Computed values

| Crystal | Functional | Length of the breaking Pt-I bond in the transition state [Å] | abs(ν_imag) at the TS, rigid slab [cm^-1] | net Bader charge of the adsorbate at the transition state [e] | ΔE_ZPE‡ for the forward reaction [eV] |
|---|---|---|---|---|---|
| the reaction PtI2* → PtI* + I* on Si-terminated PtSi(011) (axes b < a < c) | rev-vdW-DF2 | 3.44 | 27 | -1.08 | -0.01 |